First-principles data

Q: What does hybrid DFT (HSE06) give for Hf3Cr2N5(001) surface in No. 139 (10.9 Å film)?
A: The magnetic moment is 0.69 μ_B/atom.

Q: What does DFT (r2SCAN) give for the (010) surface of MgVO3 in Cmcm (5.1 Å film)?
A: The magnetic moment is 0.20 μ_B/atom.